With HISS, we obtain for orthorhombic ordered Rb0.5K0.5AuS (Amm2) a computed width of the largest electronic gap close to EF of 3.330 eV and a computed E_LUMO − E_HOMO of 3.330 eV.
Calculations on the (0 0 1) surface of B19 PtV (19.0 Å film) with BEEF-vdW (remark: doubtful: it includes the strain energy of another functional's geometry) yield a surface formation energy of 1.94 J/m^2.
Calculations on Al on the Pt site (AlPt) (11-fold site) in hexagonal platinum silicide Pt2Si (P-62m) (5.56% Al) with r²SCAN yield an electronic DOS in a window of about ±0.4 eV centered on the Fermi energy of 0.183 states/eV per atom.
With r2SCAN+D3(BJ)-ATM, we obtain for the (11-20) surface of delafossite CuO2Sc (R-3m) (6.4 Å film) a conduction band minimum below the vacuum level of 1.77 eV.
Calculations on rhombohedral intermetallic PtAg2Cu3 (R3m) with GGA-PBEsol yield an electronic DOS in a window of about ±0.2 eV centered on the Fermi energy of 0.334 states/eV per atom, an isotropic shear modulus μ (Hill approximation) of 57.06 GPa, a Young's modulus (Voigt–Reuss–Hill average) of 153.4 GPa, a second-order elastic constant C11 of 266.5 GPa, a second-order elastic constant C12 of 131.3 GPa and a second-order elastic constant C13 of 104.1 GPa.
With GGA-PBEsol, we obtain for a 2D form of F2I2O6Sn an ionization energy of 7.34 eV.
With DFT-LDA, we obtain for Mn on the Si site (MnSi) in orthorhombic iridium silicide Ir2Si (Pnma) (1 in 8) (remark: doubtful: it includes the strain energy of another functional's geometry) a ΔE_sub of 1.76 eV.
Calculations on a neutral Se-on-S antisite (SeS) (site 1 of 6) in rhombohedral Cd4Hg3S6Se (R3m) (42-atom cell, from the pure elements) with PET-OMat-S+D3(BJ) (machine-learned potential) yield an energy of formation of 0.28 eV.